DFT results

We ran r2SCAN+rVV10 on an antiparallel bilayer of HfSe2 with its upper layer shifted 1/6 of the cell's long diagonal from AbC CbA stacking (at +4% biaxial strain, sites lettered from the bottom, anions in capitals, AbC AcB is at 1/3) (remark: not checked against measurements) and found that its relative stacking energy (AbC AcB set to zero) is 43.35 meV per unit cell, its interlayer spacing d (between the facing atomic planes) is 3.517 Å and its potential step (top vacuum minus bottom vacuum) is 8.0 mV.

When a 180°-twisted SnS2 bilayer with AbC CbA stacking (strain: -4% biaxial, stacking order: bottom → top, anions: uppercase) is calculated with rev-vdW-DF2 (remark: not checked against measurements; sensitive to the choice of valence shells), the relative stacking energy (AbC AcB set to zero) is 67.39 meV per unit cell and the interlayer spacing d (between the facing atomic planes) is 3.652 Å.